CdSbO₂Cl (space group P2₁/m) was studied in r²SCAN, where its hole effective mass mh* harmonically averaged over directions equals 1.187 m0. Within LDA, BeZnGe₂P₂As₂ (space group P1) is found to have a mixing enthalpy with respect to Cc BeGePAs and Cc ZnGePAs of 7.851 meV/atom and a hole effective mass mh* harmonically averaged over directions of 0.176 m0.